Simulation summary

Formula; Space group; System; Theory; Work function [eV]
W4C3; R-3m; (11-20) surface, 4.5 Å film; r²SCAN; 4.54